Sn3GeSi2N8 (Pm) | PBE (remark: doubtful) | harmonic mean of the directional hole effective masses 2.449 m0
Ge₆SeTe₅ (Cm), -1% biaxial strain parallel to (001) | r2SCAN | harmonic mean of the directional hole effective masses 0.196 m0 | elastic strain energy 1.033 meV/atom | average in-plane stress (tensile positive) -0.552 GPa
Cu₄In₃GaO₈ (C2/m) | LDA (remark: doubtful) | harmonic mean of the directional hole effective masses 3.724 m0
Cd3Hg3Be5ZnS12 (P31m), -4.5% biaxial strain in the (0001) plane | GLLB-SC | harmonic mean of the directional hole effective masses 0.475 m0
CdHgZn2S4 (P3m1) | PBEsol | harmonic mean of the directional hole effective masses 0.276 m0
HfGeN₂ (C2/m) | PBEsol | harmonic mean of the directional hole effective masses 0.235 m0
GeSi₂N₄ (R3m), at 8 gigapascals | r2SCAN | harmonic mean of the directional hole effective masses 0.840 m0
tetragonal strontium stannate, +0.75% strain applied along the [001] axis | PBEsol (remark: doubtful) | harmonic mean of the directional hole effective masses 2.012 m0
Ti₂Si₃C₅ (R3m), +1.2% biaxial strain parallel to (0001) | r2SCAN (remark: doubtful) | harmonic mean of the directional hole effective masses 2.156 m0
YSb₃Te₆ (R3m) | PBE+D3(BJ) | harmonic mean of the directional hole effective masses 0.159 m0
Ge3SiO8 (C2/m), -1% uniaxial strain along [001] | PBE | harmonic mean of the directional hole effective masses 1.353 m0 | elastic strain energy 0.621 meV/atom | tension-positive uniaxial stress -2.067 GPa
Ge₈SSe₄Te₃ (Pm), +1.5% strain applied along the [010] axis | LDA | harmonic mean of the directional hole effective masses 0.357 m0